Simulation summary

Crystal, System, Functional, Remark, "ΔE relative to the O-site average, q = +1 [eV]"
low-density amorphous InGaZnO4 (mass density 5.24 g/cm³) containing an H_i defect, mean over O sites bonded to 1 In + 2 Ga + 1 Zn, r²SCAN, a learned potential made the glass; not checked against measurements, 0.29